{"formula": "α-cristobalite SiO2(101) with 4.9 single silanols per nm²", "case": "reaction O-Zr(C5H5)(NMe2)2* + OH → O-Zr(C5H5)(NMe2)(NMeCH2)* + H2O (hydrogen abstraction by a radical; following O-H* + ZrCp(NMe2)3 → O-Zr(C5H5)(NMe2)2* + HNMe2; the grafted Zr is bonded to one O of the surface), 1.63 nm² cell", "xc": "r2SCAN+rVV10", "remark": "not checked against measurements", "energy of reaction ΔEr (reactants and products both separated) [eV]": -1.28}
{"formula": "alpha-quartz germanium dioxide", "case": "cadmium at the germanium position", "xc": "DFT-HSE06", "remark": "the host's gap may be too narrow", "(2+/1+) double donor level above the valence band [eV]": 1.86, "(2+/1+) double donor level below the conduction band [eV]": 3.72, "(1+/0) donor level above the valence band [eV]": 2.28, "donor ionization energy (1+/0) [eV]": 3.31, "acceptor ionization energy (0/1−) [eV]": 2.63, "(0/1−) acceptor level below the conduction band [eV]": 2.95}
{"formula": "reaction Ir(hfac)(CO)2* → Ir(CO)2* + hfac* on Ir(111) precovered with 4.3 C2H5 per nm²", "case": "1.61 nm² cell, hfac: hexafluoroacetylacetonate", "xc": "r2SCAN+rVV10//rev-vdW-DF2", "remark": "the same calculation in rev-vdW-DF2 missed its lab check on clean surfaces' barriers; the barrier may be too high, as the path starts above the reactants' lowest state; the clean surface's value is doubtful", "change in transition-state energy from the clean surface, with both energies relative to the gas [eV]": 2.27}
{"formula": "hydroxyl-covered monoclinic HfO₂(001) with a bridging OH density of 7.6 × 10¹⁴ cm⁻²", "case": "surface Hf atom (bonded to 6 O, and to Cl of the adsorbate; 1.1 Å below the adsorbate-free surface's top heavy atom; one of 2 alike) beside reacted AlCl3 (split into AlCl2 (on Hf and O) and Cl (on Hf)), adsorbed at an areal density of 0.95/nm²", "xc": "HSE06 ΔSCF on r2SCAN+rVV10 geometries", "remark": "its lab check passed, but had no case like this; its calibration, in a metal, may not carry over; other products may be lower; less sure for a transition metal in a compound", "Hf 4f7/2 binding energy (referenced to the vacuum level of the adsorbate-free surface, calibrated to one measured line) [eV]": 21.34}
{"formula": "an isolated pair of neutral Ru and Tl atoms", "case": "lowest electronic state found, head-on collision, by centre-of-mass energy", "xc": "scalar-relativistic CCSD(T)", "remark": "not checked against measurements", "minimum approach distance at an energy of 300 eV [Å]": 0.992, "minimum approach distance at an energy of 1000 eV [Å]": 0.747}
{"formula": "amorphous In-Ga-Zn-O (In:Ga:Zn = 2:3:1)", "case": "In atom (neighbours O at 2.06, 2.14, 2.16, 2.18, 2.29 and 2.42 Å; nearest metal Ga at 3.08 Å; 3.84 Å from the defect) at an O vacancy holding one H (charge 0; as H on metal; the missing O was bonded to 2 In, 1 Ga and 1 Zn; nearest metals In at 2.0 Å, Zn at 2.2 Å, Ga at 2.4 Å, In at 2.9 Å and Ga at 3.5 Å)", "xc": "DFT-r2SCAN", "remark": "a learned potential made the glass; it may ionize in a larger cell; this form is never the stable one in HSE06", "s-projected atomic spin population (PAW sphere) [electrons]": 0.002, "p component of the local spin magnetization in the PAW sphere [electrons]": 0.003, "d component of the site-projected spin magnetisation (PAW sphere) [electrons]": 0.001}
{"formula": "interstitial chlorine in amorphous indium zinc oxide (In:Zn = 1:3)", "xc": "DFT-r2SCAN", "remark": "a learned potential made the glass; not checked against measurements; a lower hop is often missed; one hop doesn't show how mobile it is", "spread (standard deviation) across sites of the lowest one-hop diffusion barrier of Cl, charge -1 [eV]": 0.57}
{"formula": "the gas-phase protolysis Ga(C2H5)3 + CH3SH → Ga(C2H5)2(CH3S) + C2H6", "xc": "transition-state theory with Eckart tunneling on PBE0-D3(BJ)//ωB97X-D3(BJ)", "remark": "the same calculation in ωB97M-V missed its lab check on rates", "log10(k∞/cm³ molecule⁻¹ s⁻¹) at 100 °C": -17.7, "log10(k∞/cm³ molecule⁻¹ s⁻¹) at 200 °C": -17.1, "log10(k∞/cm³ molecule⁻¹ s⁻¹) at 300 °C": -16.7, "log10(k∞/cm³ molecule⁻¹ s⁻¹) at 400 °C": -16.4}
{"formula": "N2H4 on Mo(321) at an initial Cp coverage of 2.4 nm⁻²", "case": "surface cell area 1.67 nm²", "xc": "rev-vdW-DF2", "remark": "the layer has a lower arrangement that the search missed", "total net Bader charge summed over the adsorbate atoms [e]": -0.05, "adsorption-induced work function change [eV]": -0.21, "highest adsorbate normal-mode frequency (harmonic approximation) [cm^-1]": 3342}
{"formula": "gallium nitride", "case": "boron at the gallium position paired with manganese at the gallium position, most stable geometry for each charge state", "xc": "DFT-HSE06", "remark": "not checked against measurements", "relaxation volume of the defect with charge 0 [Å^3]": -12.4, "slope of the defect formation energy versus biaxial strain in the (001) plane (tensile positive) for charge state 0 [meV/%]": 219, "strain derivative of the defect formation energy for uniaxial stress along [100] (tensile strain positive), charge state 0, minimum over defect orientations [meV/%]": 30, "rate of change of the formation energy with uniaxial-stress tensile strain along [100], q = 0, highest value over orientations [meV/%]": 100}
{"formula": "surface reaction AlFI* → AlF* + I* on aluminum-terminated D023-ZrAl₃(110)", "xc": "r2SCAN+rVV10//rev-vdW-DF2", "remark": "the same calculation in rev-vdW-DF2 missed its lab check", "intrinsic activation energy of the surface step, from the adsorbed reactant [eV]": 0.17}
{"formula": "OsAl", "sg": "No. 221", "case": "gallium at the osmium position, rich limits from the elemental reference phases or the onset of spontaneous vacancy formation, neglecting secondary compound phases", "xc": "optB86b-vdW on r2SCAN geometries", "remark": "not checked against measurements", "solution energy of Ga under Os-rich conditions, relative to bulk Ga [eV]": 0.45, "solution energy of Ga under Al-rich conditions, relative to bulk Ga [eV]": -0.28}
{"formula": "initially bare Al(110), then modified (added O: 2.2 per nm²)", "case": "recoil ejection of O from the surface, kick along the outward normal to the O atom, which has 3 O-Al bonds to the surface and is outermost, 0.90 nm² cell at 0 K", "xc": "DFT-r2SCAN", "remark": "this method missed its lab check on differences between elements' cohesive energies", "unrelaxed removal energy of neutral O (all atoms fixed) [eV]": 7.39}
{"formula": "non-crystalline Ga-Zn oxide of metal composition Ga:Zn = 2:1", "case": "Ga atom (with a share of the trapped electrons; neighbours O at 1.83, 1.86 and 1.91 Å; nearest metal Zn at 2.49 Å; 1.57 Å from the defect) at an O vacancy (charge 0; the missing O was bonded to 2 Ga and 1 Zn; nearest metals Ga at 1.5 Å, Ga at 1.6 Å, Zn at 1.6 Å, Zn at 3.7 Å and Ga at 3.8 Å)", "xc": "LAK ΔSCF on r2SCAN geometries", "remark": "not checked against measurements; a learned potential made the glass", "ΔBE(Ga 2p) relative to the Ga mean in the defect-free film [eV]": -0.25}
{"formula": "V2N", "sg": "P-31m", "case": "Zr on V's site, rich limits set by the pure elements or spontaneous vacancies, ignoring other compounds", "xc": "PBEsol on r2SCAN geometries", "remark": "not checked against measurements", "solution energy of Zr under V-rich conditions, relative to bulk Zr [eV]": 0.60, "solution energy of Zr under N-rich conditions, relative to bulk Zr [eV]": -1.08}
{"formula": "polar orthorhombic (Pca21) Hf₀.₅Zr₀.₅O₂ with Sn on 6.25% of the cation sites", "case": "(111) film, 0% biaxial strain, Hf₁₅Zr₁₅Sn₂O₆₄ SQS cell, homogeneous polarization switching with polar and spacer layers interchanged", "xc": "DFT-PBEsol", "remark": "the same calculation in r2SCAN+rVV10 missed its lab check; another path to the same state is lower; real films switch at far lower fields", "forward intrinsic coercive field (maximum-slope estimate from the switching path) [MV/cm]": 12.8, "backward-switching intrinsic Ec, from the steepest gradient of the energy–polarization path [MV/cm]": 12.4}
{"formula": "BN", "sg": "F-43m", "case": "C on B's site next to O on N's site, charge +1, spin 1/2, about C3v symmetry, nucleus: C with 3 N at 1.44 Å, part of the defect and with the most spin", "xc": "PBEsol on HSE06 geometries", "¹³C isotropic hyperfine parameter a_iso [MHz]": 144, "axial component b of the carbon-13 hyperfine tensor (A∥ = a + 2b) [MHz]": 77.8, "Voronoi atomic spin population ρ [electrons]": 0.613}
{"formula": "InAlP₂", "sg": "No. 115", "case": "arsenic at the indium position", "xc": "DFT-HSE06", "As–P nearest-neighbour bond length for charge +2 [Å]": 2.37, "As dopant offset from the lattice site at q = +2 [Å]": 0.01, "As–P nearest-neighbour bond length for charge +1 [Å]": 2.45, "As dopant offset from the lattice site at q = +1 [Å]": 0.00, "As–P nearest-neighbour bond length for charge 0 [Å]": 2.51, "As dopant offset from the lattice site at q = 0 [Å]": 0.02}
{"formula": "hexagonal La2O3", "sg": "P-3m1", "case": "N on O's site next to Si on La's site, charge -1, spin 1/2, on the O site with 4 La at a mean 2.39 Å, about C1 symmetry, nucleus: La with 7 O at 2.41 to 2.94 Å, with the most spin", "xc": "DFT-HSE06", "remark": "this charge is never the stable one; the cell is far too small for this state; the isotropic part lacks core polarization", "lanthanum-139 principal hyperfine constant closest to zero [MHz]": 24.9, "¹³⁹La A-tensor principal component (intermediate in magnitude) [MHz]": 25.9, "eigenvalue of the ¹³⁹La hyperfine interaction tensor with the largest absolute value [MHz]": 58.2}
{"formula": "bixbyite In2O3", "sg": "Ia-3", "case": "Mo on In's site next to interstitial O, charge 0, spin 1/2, on the In site with 6 O at a mean 2.19 Å, about C1 symmetry, nucleus: In with 6 O at 2.09 to 2.20 Å, 3.89 Å from the atom with the most spin", "xc": "DD-PBE0 on HSE06 geometries", "e²Qq/h of ¹¹⁵In [MHz]": 142, "Voronoi atomic spin population ρ [electrons]": 0.004}
{"formula": "gallium antimonide", "case": "selenium at the antimony position", "xc": "DD-RSH-CAM", "remark": "a further charge may be stable; this method missed its lab check", "most positive thermodynamically stable charge state [e]": 1, "lower end of the stable charge-state range [e]": 0.00}
{"formula": "silicon", "case": "substitutional platinum impurity paired with a substitutional tellurium impurity, most stable geometry for each charge state", "xc": "DFT-HSE06", "remark": "the spin is unsure", "relaxation volume of the defect with charge 0 [Å^3]": 10.8, "biaxial strain coefficient of the defect formation energy ((001) plane, tensile positive), lowest value over all orientations, charge state 0 [meV/%]": -178, "max. slope of formation energy vs. (001) biaxial tensile strain across orientational variants of the defect, charge 0 [meV/%]": -36, "strain derivative of the defect formation energy for uniaxial stress along [110] (tensile strain positive), charge state 0, minimum over defect orientations [meV/%]": -110, "rate of change of the formation energy with uniaxial-stress tensile strain along [110], q = 0, highest value over orientations [meV/%]": 37}
{"formula": "HZO", "sg": "No. 7", "case": "aluminum at the zirconium position paired with gallium at the hafnium position, polar orthorhombic phase, Hf and Zr in alternate (001) planes, charge -1, spin 1/2, about C1 symmetry, nucleus: Hf with 7 O at 2.02 to 2.27 Å, 3.23 Å from the atom with the most spin", "xc": "DFT-HSE06", "remark": "this charge is never the stable one; the isotropic part lacks core polarization", "¹⁷⁷Hf HFC principal value Aii (lowest in magnitude) [MHz]": -1.70, "intermediate-magnitude principal value of the ¹⁷⁷Hf hyperfine tensor [MHz]": -1.71, "¹⁷⁷Hf principal hyperfine coupling constant (largest in magnitude) [MHz]": -1.81}
{"formula": "platinum", "sg": "No. 225", "case": "[011] step on the (100) surface, stepped (3 1̄ 1) face without reconstruction, monolayer steps, 4.2 Å terrace width, 10-coordinate Pt atom counting bonds up to 3.32 Å", "xc": "DFT-PBEsol", "displacement u⊥ from the bulk lattice site (normal to the vicinal plane, positive outwards) [Å]": 0.12, "mean bond strain with respect to the bulk crystal [%]": 0.2, "mean energy of the filled d states (EF set to zero) [eV]": -2.99}
{"formula": "fluorine-modified germanium (100) (starting surface: clean, p(2×2) asymmetric dimers, amount added: 3.1 atoms/nm²)", "case": "recoil ejection of F from the surface, 1.28 nm² slab at 0 K, outermost F launched along the outward normal, 1 bond to substrate Ge", "xc": "r2SCAN molecular dynamics", "remark": "not checked against measurements", "outward kinetic energy of escaped fluorine (estimated, 5.156 eV recoil) [eV]": 0.10, "outward kinetic energy of escaped fluorine (estimated, 6.942 eV recoil) [eV]": 2.03}
{"formula": "SiH₃N(CH₃)₂(ads) → N(CH₃)₂(ads) + SiH₃(ads) on NbSi₂(101̄2) (Si termination, Si precoverage 13.7 nm⁻²)", "case": "1.53 nm² of surface per periodic cell", "xc": "rev-vdW-DF2", "remark": "this method missed its lab check on clean surfaces' barriers; the surface itself rearranges; the layer has a lower arrangement that the search missed", "intrinsic activation energy of the surface step, from the adsorbed reactant [eV]": 0.55}
{"formula": "AlH(CH₃)₂* → AlH(CH₃)* + CH₃* on Cl-precovered (8.6 nm⁻²) Al/Sc-terminated Al₃Sc(111)", "case": "1.16 nm² of surface per periodic cell", "xc": "r2SCAN+rVV10//rev-vdW-DF2", "remark": "this method puts whole depositions too far uphill; an adsorbed state may be short-lived", "ΔE_rxn (species adsorbed separately) [eV]": -0.12}
{"formula": "hydroxylated (0001) surface of α-Al₂O₃ with a bridging OH density of 15.3 nm⁻²", "case": "Co atom (in C2CoO2; bonded to 2 C, and to 2 O of the surface) of the adsorbed product of the step O-H* + CoCp(CO)2 → O-Co(CO)2* + CpH, adsorbed at an areal density of 0.73/nm²", "xc": "r2SCAN ΔSCF on r2SCAN+rVV10 geometries", "remark": "its lab check passed, but had no case like this; its calibration, in a metal, may not carry over; the product may have lower forms; less sure, as electrons probably drifted into a level that the hole pulls down; less sure for a transition metal in a compound", "Co 2p3/2 binding energy (referenced to the vacuum level of the adsorbate-free surface, calibrated to one measured line) [eV]": 784.90}
{"formula": "4H-silicon carbide", "sg": "No. 186", "case": "magnesium at the silicon position paired with magnesium at the silicon position, most stable geometry for each charge state", "xc": "DFT-r2SCAN", "remark": "the spin is unsure; not checked against measurements", "relaxation volume for q = -1, EF at the VBM [Å^3]": 15.0, "Ω_rel for q = -1 with EF at the conduction-band minimum [Å^3]": 14.6, "∂E^f/∂ε_biax, (001) plane, tensile ε > 0, q = -1, EF = VBM [meV/%]": -373, "minimum ∂E_form/∂ε over orientations, uniaxial tension along [100] with lateral relaxation, charge state -1, Fermi level at Ev [meV/%]": -169, "max ∂E_form/∂ε for [100] uniaxial stress, tension positive, maximum taken over orientations, charge state q = -1, εF = VBM [meV/%]": -130}
{"formula": "β-Si3N4", "sg": "P63/m", "case": "B on Si's site next to a vacancy of N, on the N site with 3 Si neighbours at a mean 1.73 Å, net spin 1 μB at charge +1 and 0 μB at charge 0", "xc": "DD-r2SCAN", "remark": "one charge is never the lowest (negative U); such values missed their lab check", "Eem for electron capture at q = +1 (vertical, if radiative) [eV]": 3.75, "vertical optical transition energy for hole ionization at q = +1 [eV]": 3.20}
{"formula": "reaction Ti(N(CH3)2)2Cl2* → Ti(CH3NCH2)(N(CH3)2)Cl2* + H* on Si-terminated C54-TiSi2(111) precovered with 8.8 Si per nm²", "case": "1.36 nm² of surface per periodic cell", "xc": "r2SCAN+rVV10//rev-vdW-DF2", "remark": "the same calculation in rev-vdW-DF2 missed its lab check on clean surfaces' barriers", "intrinsic activation energy of the surface step, from the adsorbed reactant [eV]": 1.07, "ETS relative to the gas-phase reactant [eV]": 0.07}
{"formula": "aluminum nitride", "case": "sulfur at the nitrogen position paired with zirconium at the aluminum position, charge 0, spin 1, about C3v symmetry, nucleus: Al with 3 N at 1.85 to 1.87 Å and 1 S at 2.19 Å, 3.77 Å from the atom with the most spin, mean of 3 alike", "xc": "r2SCAN on HSE06 geometries", "remark": "the isotropic part lacks core polarization", "²⁷Al isotropic hyperfine coupling constant [MHz]": 19.5, "²⁷Al anisotropic hyperfine constant b (A∥ = a + 2b) [MHz]": 1.55}